compound  symmetry  functional  remark  highest optical phonon frequency at Γ [cm^-1]
Pd-Cd-Ag compound Pd$_{2}$Cd$_{5}$Ag  Cmmm  PET-OMat-S (machine-learned potential)  doubtful: it relaxed to a cell whose proportions differ from the given one's by over 8%; without LO-TO splitting  162